Simulation summary

At the r2SCAN level, α-quartz-type gallium(III) arsenate shows a bulk modulus B_0 of 38 GPa.

At the r2SCAN+rVV10 level, Cu2SiSeS2 (Imm2) shows a bulk modulus B_0 of 86 GPa.

According to r2SCAN, Co3Fe2Ge (Cmmm) has a bulk modulus B_0 of 196 GPa.

At the r2SCAN+rVV10 level, V2Ti2C3 (R-3m) shows a bulk modulus B_0 of 246 GPa.

At the r2SCAN+rVV10 level, GaSrGe (P63/mmc) shows a bulk modulus B_0 of 53 GPa.

At the r2SCAN+rVV10 level, NiAs-type platinum monobismuthide (P63/mmc) shows a bulk modulus B_0 of 125 GPa.

At the r2SCAN level, MoTi3C3 (Cmcm) shows a bulk modulus B_0 of 246 GPa.

At the r2SCAN level, La3Ni2Si3 (Cmcm) shows a bulk modulus B_0 of 81 GPa.

According to r2SCAN, Sc3ZnN2 (P63/mmc) has a bulk modulus B_0 of 125 GPa.

At the r2SCAN level, RuU2C2 (I4/mmm) shows a bulk modulus B_0 of 182 GPa.

According to r2SCAN, GaZr (Cmcm) has a bulk modulus B_0 of 122 GPa.

According to r2SCAN+rVV10, InCo2Y6 (Immm) has a bulk modulus B_0 of 55 GPa.

At the r2SCAN level, Sc4Ge2C (I4/mmm) shows a bulk modulus B_0 of 97 GPa.

According to r2SCAN, In4CdAs4S (R3m) has a bulk modulus B_0 of 57 GPa.

According to r2SCAN, Ni4Ca3Si4N3 (I4/mmm) has a bulk modulus B_0 of 132 GPa.

According to r2SCAN, SnBeAg2Te4 (I-4) has a bulk modulus B_0 of 46 GPa.